When Ir₃Ni₄ in Imm2, No. 44 is calculated with PBEsol, the N(E) within ~0.2 eV of EF is 1.520 states/eV per atom, the spin polarization P close to the Fermi level is -2.28 % and the maximum spin magnetic moment on a single atom is 0.085 μB.